[DFT-r2SCAN] polar orthorhombic (Pca21) HfO2 with Gd on 12.5% of the cation sites and compensating vacancies on 3.12% of the O sites, (111) film at -2% biaxial strain, one quasi-random Hf28Gd4O62 cell, uniform polarization reversal with the polar and spacer layers swapping roles (remark: not checked against measurements; includes an atom's hop to another site): polarization switching barrier = 63.0 meV per formula unit, reaction energy of polarization switching, E_final − E_initial, without dopant rearrangement = 50.6 meV per formula unit, Ps along c (ΔP/2) = 44.2 μC cm⁻²
[RPBE//rev-vdW-DF2] Ru(cyclo[CH₂CHCHCHCHCH]) on O-precovered Ru(10-15), O coverage 13.3 nm⁻², lateral cell area: 1.35 nm² (remark: the same calculation in rev-vdW-DF2 missed its lab check on clean surfaces; an adsorbate's ring lies on the surface, and has nearly left its metal; the search may have missed a lower arrangement of the layer; it binds differently on the clean surface): adsorption energy penalty vs. the clean surface (positive = weaker binding) = 1.75 eV
[r²SCAN+rVV10] NH₂ on a Si(100)-(2×1) slab whose dimer atoms each carry one Br, molecularly adsorbed at 0.85 per nm² (remark: at best metastable, as a reacted form is lower in r2SCAN+rVV10; a bond of the surface opens): minimum N-Si distance between adsorbate N and surface Si = 1.72 Å, largest adsorption-induced change in N-H bond length = -0.010 Å
[PBEsol on HSE06 geometries] monoclinic gallium oxide, Ga vacancy defect, charge +1, spin 1, on the Ga site with 4 O at a mean 1.84 Å, about C1 symmetry, nucleus: Ga with 6 O at 1.91 to 2.17 Å, 8.55 Å from the atom with the most spin (remark: a lower, rearranged state exists; the state is in doubt; the isotropic part lacks core polarization): gallium-69 contact hyperfine constant = -10.3 MHz, anisotropic part (A∥ − a_iso)/2 of the ⁶⁹Ga hyperfine interaction = 0.77 MHz